Calculated properties

Q: What does r²SCAN+U give for monoclinic CrPO<sub>2</sub> (P2/c)?
A: The shortest Cr–O distance is 1.96 angstrom and the shortest P–O distance is 2.00 angstrom.

Task: estimate the r²SCAN+rVV10 result for rhombohedral CuBa<sub>2</sub>O<sub>2</sub>Br (R-3m).
Answer: bromine 4p occupation number per atom 5.7 and occupied Br 4p band center relative to the valence band maximum -3.32 eV

Task: estimate the DFT (r2SCAN) result for tetragonal Ir<sub>2</sub>LaP<sub>2</sub> (I4/mmm).
Answer: lanthanum 5d density of states at the Fermi energy per eV per lanthanum atom 0.33, lanthanum 4f density of states at the Fermi energy per eV per lanthanum atom 0.089, iridium 5d density of states at the Fermi energy per eV per iridium atom 0.35 and phosphorus 3p density of states at the Fermi energy per eV per phosphorus atom 0.19

Q: What does r²SCAN+U+rVV10 give for trigonal Mn<sub>2</sub>AgRbBr<sub>8</sub> (P-3)?
A: The mean atomic volume is 30.1 Å3/atom.

Task: estimate the r²SCAN+rVV10 shifted to the HSE06 gap result for triclinic C<sub>4</sub>H<sub>5</sub>N<sub>3</sub>S (P-1).
Answer: refractive index (589 nm, nearly ⊥ ab plane) 1.57, RI at 589 nm (vibration direction 18° from a) 1.79 and index of refraction at 26° to the b-axis for a wavelength of 589 nm 2.12

Q: What does DFT (r2SCAN) give for cubic TcEuSrH<sub>6</sub> (F-43m)?
A: The absolute difference between majority- and minority-spin VBM energies is 0.61 eV and the fully spin-polarised energy range at the bottom of the conduction band is 1.75 eV.

Task: estimate the r²SCAN+rVV10 result for tetragonal BiCa<sub>2</sub>Rb<sub>2</sub>P (P4mm).
Answer: formation energy per atom -0.90 eV per atom

Q: What does r²SCAN+U give for orthorhombic CoNaRb<sub>2</sub>F<sub>6</sub> (Immm)?
A: The bulk modulus is 48 GPa.